NiAu3 (space group P4/mmm), copper atom occupying a gold lattice site (next to 12 Au), 1 in 24 by GGA-PBEsol → density of states within about 0.4 eV of the Fermi level 0.906 states/eV per atom
Mo2RuAl5 (space group P4/mmm), Ag substituting for Ru, 1 in 4 by optB88-vdW (remark: doubtful: it includes the strain energy of another functional's geometry) → substitution energy 0.33 eV
La2Zn4Ga3Sn (space group P-4m2), neutral interstitial boron atom, 30-atom cell, from the pure elements by GGA-PBEsol → formation energy 2.68 eV
SrMnPdAs2 (space group I-4m2) by optB86b-vdW (remark: doubtful: it includes the strain energy of another functional's geometry) → formation energy -0.64 eV per atom
(100) BaMgY2O5 surface (space group Immm), 7.5 Å film by r²SCAN → electron affinity 1.26 eV
(001) In2VO5 surface (space group Cmcm), 10.3 Å film by HSE → ionization energy 6.64 eV
Ca2IrPd3Ga4 (space group C222), tin atom occupying a gallium lattice site (site 1 of 3), 1 in 12 by GGA-PBEsol → substitution energy 0.22 eV
(100) InSeO3F surface (space group P21/m), 8.4 Å film by r²SCAN → ionization energy 7.95 eV
BeZnTe2 (space group I-42d) by M08-HX → calculated widest gap near the Fermi level 4.686 eV, calculated gap between filled and empty levels 4.686 eV
CaTl2O4 (space group Cmcm), cadmium atom occupying a calcium lattice site, 1 in 6 by mBEEF → calculated widest gap near the Fermi level 0.232 eV, calculated gap between filled and empty levels 0.232 eV
RbBS2, (11-20) film, about 8 Å thick, with Cs for the outermost Rb by vdW-DF-C09 → ionization energy 3.67 eV
IrAl3 (space group P63/mmc), (0001) surface, 7.7 Å film by GGA-PBEsol → work function 3.63 eV
MoRu6Co3 (space group P3m1), gold atom occupying a ruthenium lattice site (site 4 of 6), 16.7% Au by GGA-PBEsol → lattice constant a 2.681 Å, lattice constant c 21.08 Å, mean distance from the doped site to its 12 nearest neighbours 2.773 Å, change in volume per atom 3.017 %
(100) YScSb surface (space group P4/nmm), 4.3 Å film by MS-PBEl → work function 3.30 eV
W4Al3InO16 (space group P-1) by EV93 → density of states within about 0.4 eV of the Fermi level 0.446 states/eV per atom
BaMgAgGa (space group R3m), neutral vacant silver site, 32-atom cell by HSE → density of states within about 0.4 eV of the Fermi level 0.504 states/eV per atom
LaPtAs (space group I41md), (110) surface, 4.5 Å film by TM → work function 3.43 eV
PtZn3 (space group I4/mmm) by r²SCAN → lattice constant a 3.838 Å, lattice constant c 15.17 Å, density 11.63 g/cm³, mean distance to the nearest neighbour 2.680 Å, shortest distance between two atoms 2.676 Å
tetragonal AgInS2, lead atom occupying an indium lattice site, 1 in 8 by LDA (remark: doubtful: it includes the strain energy of another functional's geometry) → substitution energy 1.35 eV
AcBr2I (space group Cmcm), neutral vacant bromine site, 24-atom cell by HISS → calculated widest gap near the Fermi level 3.163 eV, calculated gap between filled and empty levels 0.830 eV, net spin moment of the cell 1 μB, largest spin moment on one atom 0.088 μB
HfTaGe (space group P4/nmm) by GGA-PBEsol (remark: without LO-TO splitting) → highest zone-center phonon 245 cm⁻¹
CaCu2Bi2O4Se2 (space group I4/mmm), neutral vacant bismuth site, 33-atom cell, from the pure elements by r2SCAN+D3(BJ) → formation energy 8.20 eV
AuCu2GaTe4 (space group I-42m), Zn substituting for Ga, 1 in 4 by LDA (remark: doubtful: it includes the strain energy of another functional's geometry) → substitution energy 0.89 eV
TeO2 (space group P212121), nickel atom occupying a tellurium lattice site, 25% Ni by MS1 → net spin moment of the cell 2 μB, largest spin moment on one atom 1.671 μB